First-principles data

## SrCaAsCl (R3m)
HSE06 results
calculated direct gap Eg^dir: 2.11 eV
calculated SOC-corrected band gap: 1.98 eV

## orthorhombic LiSrCeS3 (Pnma)
HSE06 results
calculated direct gap Eg^dir: 2.72 eV

## monoclinic CuCoS2 (P21/m)
HSE06 results
calculated direct gap Eg^dir: 1.97 eV
calculated SOC-corrected band gap: 1.26 eV

## Ba2GeTe2Se2 (P21/m)
HSE06 results
calculated direct gap Eg^dir: 1.57 eV
calculated SOC-corrected band gap: 1.41 eV
calculated direct band gap with SOC: 1.43 eV

## monoclinic BaTiF5 (C2/c)
HSE06 results
calculated direct gap Eg^dir: 3.61 eV

## hexagonal KBe3NiF9 (P-6c2)
HSE06 results
calculated direct gap Eg^dir: 6.80 eV

## FrTiVF6 (Imma)
HSE06 results
calculated direct gap Eg^dir: 1.76 eV
calculated SOC-corrected band gap: 1.70 eV

## triclinic MgB2H6 (P1)
r2SCAN results
calculated direct gap Eg^dir: 6.10 eV

## orthorhombic CsFeBP3O11 (Pnma)
HSE06 results
calculated direct gap Eg^dir: 4.19 eV

## trigonal CaMn(PO4)2 (P-3)
HSE06 results
calculated direct gap Eg^dir: 3.35 eV

## monoclinic Cu3O2(BO3) (P21/c)
HSE06 results
calculated direct gap Eg^dir: 1.36 eV

## triclinic Ba9Nb2(N3)N9 (P-1)
HSE06 results
calculated direct gap Eg^dir: 2.23 eV
calculated SOC-corrected band gap: 2.19 eV

## triclinic Fe3OF5 (P1)
r2SCAN+U results
calculated direct gap Eg^dir: 0.95 eV

## α-Bi2O3 (P21/c)
GW (G0W0 from r2SCAN) results
calculated direct gap Eg^dir: 3.75 eV
quasiparticle weight at the valence band maximum: 0.76
quasiparticle weight at the conduction band minimum: 0.81
calculated SOC-corrected band gap: 3.27 eV
calculated direct band gap with SOC: 3.41 eV
expt.: band gap = 2.8 eV (approximate); Bi2O3 (β, tetragonal, P-421c): band gap = 2.58 eV

## C6H7O3F (P1)
HSE06 results
calculated direct gap Eg^dir: 6.84 eV
calculated SOC-corrected band gap: 6.77 eV

## rhombohedral Cs8H5F3 (R-3m)
HSE06 results
calculated direct gap Eg^dir: 3.58 eV
calculated SOC-corrected band gap: 3.58 eV